| crystal | system | functional | remark | quadrupole coupling C_Q of ¹⁷O [MHz] |
|---|---|---|---|---|
| a-InGaZnO<sub>4</sub> cooled at a rate of 270 × 10¹² K/s | O atom (bonded to 1 In, 1 Ga and 1 Zn at 1.81 to 2.12 Å), melt-quench model no. 2, without defects | LAK on r2SCAN geometries | such values missed their lab check; a learned potential made the glass | 4.94 |
| amorphous multicomponent oxide with In, Ga and Zn cations in a mole ratio of 3:1:1 | O atom (bonded to 2 In, 1 Ga and 1 Zn at 1.91 to 2.24 Å) (the lower in coupling of 2 such), melt-quench model no. 1, without defects | r2SCAN with semicore states | such values missed their lab check; a learned potential made the glass; the sign means little, as η is near 1 | -1.91 |